Calculated properties

crystal, symmetry, system, functional, calculated bandgap [eV]
trigonal MgAs2O6, #162, -1.6% strain applied along the [11-20] axis, r2SCAN meta-GGA, 4.2
rhombohedral Sn2HfS6, #148, pressurized to 1.5 GPa, DD-r2SCANH, 1.6